Calculated properties

Calculations on wurtzite ZnO with 8.33% Cd on the cation sublattice (single-domain (0001) epitaxial film, 0% biaxial strain, alloy modeled by one Zn₄₄Cd₄O₄₈ SQS) with r2SCAN+rVV10 yield a clamped-ion piezoelectric constant e33 of -0.68 C/m², an internal-strain part of the piezoelectric constant e33 of 2.05 C/m² and a clamped-ion elastic constant C33 of 302 GPa.

With r2SCAN+rVV10, we obtain for GaN (wurtzite), Li content 16.7% and Ta content 16.7% of cation sites (fully relaxed, single Ga₃₂Li₈Ta₈N₄₈ SQS, single domain) (remark: functionals disagree widely) a clamped-ion piezoelectric constant e33 of -0.74 C/m² and an internal-strain part of the piezoelectric constant e33 of 1.87 C/m².